hydroxylated (-111) surface of monoclinic HfO<sub>2</sub> with 2.3 terminal and 2.3 bridging OH groups per nm², surface Hf atom (bonded to 6 O, and to O of the adsorbate; 2.0 Å below the adsorbate-free surface's top heavy atom) beside the adsorbed product of the step O-HfI3* + H2O → O-HfI2(OH)* + HI (earlier: HfI4 binds at O-H and loses I as HI), surface coverage 0.76 nm⁻² / r2SCAN ΔSCF on r2SCAN+rVV10 geometries (remark: its lab check passed, but had no case like this; the product may have lower forms; less sure for a transition metal in a compound) / binding energy offset of the hafnium 4f7/2 photoemission peak from the substrate's own peak: 0.09 eV / initial-state contribution to the Hf 4f7/2 core-level shift relative to the substrate peak: 0.04 eV / final-state component of the Hf 4f7/2 CLS (referenced to the substrate line): 0.05 eV